First-principles data

ordered InTeBr₀.₅I₀.₅ [Cm]
functional: HSE06+D3
theoretical minimum direct energy gap: 2.052 eV

PbMg4Te2Se3 [Cm]
functional: GGA-PBEsol
theoretical minimum direct energy gap: 2.080 eV

tetragonal LaO₄V [I4₁/amd], at 3 GPa
functional: mBEEF
theoretical minimum direct energy gap: 3.532 eV

Bi₂CaMg₂ [P3̄m1]
functional: GGA-PBEsol
theoretical minimum direct energy gap: 0.502 eV

BaCdO₆Pt₂ [Amm2]
functional: HSE
theoretical minimum direct energy gap: 2.478 eV

Cd₂HgSeTe₂ [C2]
functional: HSE
theoretical minimum direct energy gap: 1.224 eV

GeO₆PbSc₂ [R3]
functional: HISS
theoretical minimum direct energy gap: 4.153 eV
direction-averaged hole mass mh (harmonic mean): 2.283 m_e

O₂Sc [C2/m], -1.5% uniaxial strain along [100]
functional: GGA-PBEsol
theoretical minimum direct energy gap: 3.575 eV

ordered Mg₀.₄Zn₀.₆Se₀.₆Te₀.₂S₀.₂ [Cm]
functional: rev-vdW-DF2
theoretical minimum direct energy gap: 1.116 eV

Be₃HgS₂Se₂ [Pmm2]
functional: HSE
theoretical minimum direct energy gap: 2.421 eV

ordered CdSe₀.₅Te₀.₅ [I4̄2d]
functional: r²SCANh
theoretical minimum direct energy gap: 1.535 eV

K2NaH2F [Cm], +2.4% biaxial strain in the (001) plane
functional: HSE
theoretical minimum direct energy gap: 4.458 eV

CdMg3SeTe3 [Amm2]
functional: evGW0@r²SCAN
theoretical minimum direct energy gap: 2.892 eV

ordered AlTe₀.₂₅Se₀.₂₅S₀.₅ [R3m], at 1 GPa
functional: GW (G₀W₀@r²SCAN)
theoretical minimum direct energy gap: 2.543 eV

AlCd₃InS₆ [R3m], on the lattice of Zn3InAlS6
functional: evGW0@r²SCAN
theoretical minimum direct energy gap: 0.935 eV

Ba2SrO3 [Immm]
functional: DD-r²SCANH
theoretical minimum direct energy gap: 4.430 eV

Ga₄GeP₂Se [I4̄2m]
functional: r²SCAN
theoretical minimum direct energy gap: 1.457 eV

Bi₂BrLaO₄ [P4/mmm], -0.8% uniaxial strain along [100]
functional: r²SCAN+D3(BJ)-ATM
theoretical minimum direct energy gap: 2.212 eV

KS₂Y [R3̄m], +2% biaxial strain in the (11-20) plane
functional: WC
theoretical minimum direct energy gap: 2.864 eV

ordered Ga₁.₅Al₀.₅NP [Cm]
functional: B1WC
theoretical minimum direct energy gap: 1.051 eV

Be2Zn3S4Se [I-4m2], +1.2% shear strain between [100] and [001]
functional: HSE
theoretical minimum direct energy gap: 3.902 eV

KSTeY [R3m]
functional: GGA-PBEsol
theoretical minimum direct energy gap: 1.878 eV

ordered Ge₀.₂₅Si₀.₇₅ [Pmmn], +3% biaxial strain in the (001) plane, other dimensions held
functional: GGA-PBEsol
theoretical minimum direct energy gap: 0.444 eV

BiBr₆Li₂Na [R3]
functional: HSE
theoretical minimum direct energy gap: 4.434 eV